According to r2SCAN on r2SCAN+rVV10 geometries, an N atom (in H3N2; bonded to 2 H and N, and to Ti of the surface) of the adsorbed product of the step N2H4 → NHNH2* + H* (N2H4 dissociates at a bond to H) on bare Ti(0001) (coverage 0.84 per nm²) (remark: the product may have lower forms) has a ground-state Bader charge of N of -0.92 e, an atoms-in-molecules (AIM) charge on N with the core vacancy present and its charge counted of -1.09 e and a number of electrons gained by the adsorbate on core-hole formation from Bader analysis, which overestimates the charge transfer of 0.64.
According to ωB97M-V/C-PCM//B3LYP-D4, H3O⁺-mediated Cd–S bond hydrolysis in Cd(OH)(H2O)2–SH (CdS cluster model) in aqueous solution (3 further explicit waters, etchant at 1 mol/L, hydrolysis) (remark: this method missed its lab check; includes the metal's uptake of water; the metal may hold too few waters) has a relative Gibbs energy of the pre-reactive complex (25 °C, separated reactants as zero) of -67.0 kJ/mol, a Gibbs energy of the transition state relative to the separated reactants (2 Cd-O bonds form and Cd-S breaks, 25 °C) of -14.5 kJ/mol and a relative free energy of the product complex (PC) at 25 °C, with the sum of the isolated reactants set to zero of -21.9 kJ/mol.